Computed values

[HSE06] ordered ferroelectric HfZrO4, migration of the iron interstitial, +3 charge state, unpaired electrons: 1 (remark: If the spin changes on the way, to 3 unpaired electrons, the barrier in r2SCAN in the smaller cell could be as low as 2.37 eV; If the spin changes on the way, to 5 unpaired electrons, the barrier in r2SCAN could be as low as 2.23 eV; If the spin changes on the way, to 5 unpaired electrons, the barrier in HSE06 could be as low as 2.06 eV; In earlier runs, with structures that HSE06 relaxed itself, its barrier was 3.26 eV, so r2SCAN's may not suit this or the later methods; this method missed its lab check): migration barrier (along [1 0 0]) = 3.43 eV
[r²SCAN with HSE06 band edges] La2O2Te in I4/mmm, O on Te's site, in the growth that favours it most: formation energy with Fermi level at valence band top (charge +2) = 0.64 eV, formation energy with Fermi level at valence band top (charge 0) = 1.82 eV, formation energy with Fermi level at valence band top (charge -1) = 4.30 eV, formation energy with Fermi level at valence band top (charge -2) = 7.23 eV
[r2SCAN] Mg2 Pd3 Sn1(0001) surface in P-3m1, trigonal, terminated by a half layer of Sn, with Pd beneath: outer atoms move out from slab middle (Sn) = -0.13 Å
[r²SCAN with HSE06 band edges] stannite Cu2ZnGeS4 in I-42m, Al on Ge's site, in the growth that favours it most: formation energy with Fermi level at valence band top (charge 0) = 0.95 eV, formation energy with Fermi level at valence band top (charge -1) = 1.04 eV
[r2SCAN] Mg2 S1 Se1(11-20) surface in P3m1, trigonal, Mg2 S1 Se1-terminated, with Mg2 S1 Se1 beneath, from the bulk band edges: ionization energy = 6.56 eV
[r²SCAN with HSE06 band edges] Ca5Ge3O11 in P-1, Ca on Ge's site, site 2i at 0.45 0.43 0.27 (remark: further charges may be stable): transition level above valence band (+3/+2) = 0.29 eV, transition level below conduction band (+3/+2) = 4.90 eV, transition level above valence band (+2/+1) = 1.38 eV, transition level below conduction band (+2/+1) = 3.81 eV, transition level above valence band (-1/-2) = 2.78 eV, transition level below conduction band (-1/-2) = 2.41 eV
[r²SCAN+rVV10] Eu1 Ga2 I6 in R3, rhombohedral: sizes of spin moments (with spin-orbit coupling, Eu) = 6.90 μB, net spin moment (with spin-orbit coupling) = 6.98 μB per formula unit
[r²SCAN+rVV10] hexagonal GaTe in P63/mmc, neutral Ga vacancy, Ga-rich: unrelaxed formation energy = 2.58 eV
[r2SCAN] diamond cubic Si in Fd-3m, cubic, vacancy-fluorine pair (V_Si–F_i): transition level above valence band (+1/0) = 0.20 eV, transition level above valence band (0/-1) = 0.68 eV
[HSE06] tetragonal BaTiO3 in P4mm, Co on Ba's site (remark: further charges may be stable; By its imaginary polar vibration the perfect crystal would distort at 0 K, and these numbers are for the undistorted form): transition level above valence band (+3/+1) = 0.10 eV, transition level below conduction band (+3/+1) = 3.25 eV, transition level above valence band (+1/0) = 1.48 eV, transition level below conduction band (+1/0) = 1.87 eV
[r²SCAN+rVV10] Ca4BiPO in I4/mmm, tetragonal, random solid solution: volume = 23.8 Å³ per atom
[r²SCAN+U] O10 U1 V3(100) surface in P-1, triclinic, terminated by 2 O, with O beneath: surface energy = 0.73 J/m²
[r²SCAN+rVV10 with HSE06 band edges] MgCdZn2Se4 in I-42m, Cr on Mg's site: zero phonon line (electron capture at charge +1) = 1.44 eV, relaxation energy (electron capture at charge +1) = 0.29 eV, mean phonon energy (electron capture at charge +1) = 23 meV, lower bound on the Huang Rhys factor (electron capture at charge +1) = 12.6, classical barrier to nonradiative capture (electron capture at charge +1) = 1.12 eV, emission peak if radiative (electron capture at charge +1) = 1.14 eV
[r²SCAN with HSE06 band edges] Al1 La3 S7 Zn1 in P6_3, hexagonal, chromium substituting for zinc (Cr_Zn) (remark: further charges may be stable): zero phonon line (hole capture at charge -1) = 2.14 eV, relaxation energy (hole capture at charge -1) = 0.72 eV, mean phonon energy (hole capture at charge -1) = 19 meV, lower bound on the Huang Rhys factor (hole capture at charge -1) = 37.7, classical barrier to nonradiative capture (hole capture at charge -1) = 0.70 eV, emission peak if radiative (hole capture at charge -1) = 1.42 eV
[HSE06] Al4 Ga2 O9(10-10) surface in P-3c1, trigonal, O-terminated, with Al2O2 beneath, from the bulk band edges: electron affinity = 2.19 eV
[DD-RSH-CAM] rhombohedral Bi2Se3, zirconium substituting for bismuth (Zr_Bi) (remark: further charges may be stable): transition level above valence band (+1/0) = 0.69 eV, transition level below conduction band (+1/0) = 0.00 eV
[r2SCAN] SrS3 in P-421m, (101) surface, ending in S over Sr: outer atoms move out from slab middle (S) = 0.05 Å
[HSE06] H4 Rb2 Zn1(010) surface in Pnma, orthorhombic, H-terminated, with Rb2ZnH2 beneath, from the bulk band edges: electron affinity = 0.47 eV
[r2SCAN] tetragonal Zn2TiO4(110) surface, terminated by a half layer of Zn, with O beneath: filled surface states above valence top = 0.31 eV, tensile surface stress averaged over directions = 0.5 N/m
[r²SCAN+rVV10] Ca3 Mg1 Te4(111) surface in P4/mmm, tetragonal, CaTe-terminated, with CaTe and MgTe beneath, from the bulk band edges: ionization energy = 4.69 eV
[r2SCAN] H1 N2 P1(010) surface in P2_12_12_1, orthorhombic, N-terminated, with H beneath: calculated gap at face = 3.33 eV
[r²SCAN with HSE06 band edges] Cu1 Na1 S3 Zr1 in Cmcm, orthorhombic, antisite copper on the zirconium sublattice (Cu_Zr), optimal growth conditions for forming the defect (remark: further charges may be stable): formation energy with Fermi level in mid gap = 1.26 eV
[r²SCAN with HSE06 band edges] S3 Se1 Zn4 in P-43m, cubic, samarium substituting for zinc (Sm_Zn), optimal growth conditions for forming the defect: formation energy with Fermi level at valence band top (charge +1) = -0.18 eV, formation energy with Fermi level at valence band top (charge 0) = 2.81 eV, formation energy with Fermi level at valence band top (charge -1) = 5.82 eV
[r2SCAN] B4 Fe2 Mo1 in Immm, orthorhombic, neutral molybdenum-site vacancy (V_Mo), in the molybdenum-rich limit: formation energy = 1.56 eV
[HSE06] O6 Rh1 Sb1 Sr2(001) surface in P2_1/c, monoclinic, terminated by 2 O, with RhSb beneath, from the bulk band edges: ionization energy = 5.95 eV
[r2SCAN] Cu2 Sn1 Zr1 in P6_3/mmc, hexagonal, one copper and one tin atom with their lattice sites swapped, charge: 0: energy to exchange two nearby atoms = 1.95 eV
[r2SCAN] As2 V3(110) surface in P4/m, tetragonal, terminated by a half layer of V, with 2 As beneath: mean surface energy = 1.40 J/m², mean tensile surface stress averaged over directions = -0.7 N/m
[r²SCAN+rVV10] C8H6CdClN3O3S in P2_1, monoclinic: nearest neighbours (C–H) = 1.08 Å, nearest neighbours (C–N) = 1.31 Å, nearest neighbours (C–C) = 1.39 Å, nearest neighbours (O–S) = 1.45 Å, nearest neighbours (Cd–N) = 2.32 Å, nearest neighbours (Cd–Cl) = 2.56 Å
[r2SCAN] Ga2 Np1(10-10) surface in P6/mmm, hexagonal, Ga-terminated, with Np beneath: outer atoms move out from slab middle (Ga) = 0.09 Å
[r2SCAN] Ho1 In3(110) surface in Pm-3m, cubic, terminated by a half layer of In, with HoIn beneath: tensile surface stress averaged over directions = 1.1 N/m
[r2SCAN] Ga2 Rh2 Sr1(111) surface in Fddd, orthorhombic, Sr-terminated, with Ga beneath: work function = 3.14 eV
[DD-RSH-CAM] Ca1 O4 Sc2 in Cmcm, orthorhombic, oxygen-site vacancy (V_O), Wyckoff site 4c, atomic coordinates 0, 0.45, 0.25 (remark: further charges may be stable): transition level above valence band (+2/+1) = 3.78 eV, transition level below conduction band (+2/+1) = 2.13 eV, transition level above valence band (+1/0) = 5.26 eV, transition level below conduction band (+1/0) = 0.65 eV